Formula	Case	Functional	Remark	O K-edge absorption cross section at the 1st of 4 peaks [Mb]	Maximum cross-section σ_max of O K-edge absorption peak 2 of 4 [Mb]	Maximum cross-section of the 3rd of 4 peaks in the O K-edge absorption spectrum [Mb]	O K-edge XAS peak cross-section (peak 4 of 4) [Mb]
InGaZnO4 quenched into the amorphous state at 270 K ps⁻¹	O atom (neighbours Ga at 1.81 Å (which has 4 O), Ga at 1.88 Å (5 O), Zn at 1.97 Å (5 O)), no defects, quench #4, broadening = 1 eV, energy calibrated to expt. ZnO peak	r²SCAN with a full core hole	not checked against measurements; a learned potential made the glass	1.35	1.27	0.53	0.49